Calculated properties

DFT (r2SCAN) predicts that Sr3CdB8S16 [P2] has an elastic shear modulus of 27 GPa and an E-modulus of 69 GPa.
r2SCAN+rVV10 gives a neutral Te vacancy in Ca4YSbTe4 [I4/m] a change in net magnetic moment per vacancy of 0.00 μ_B.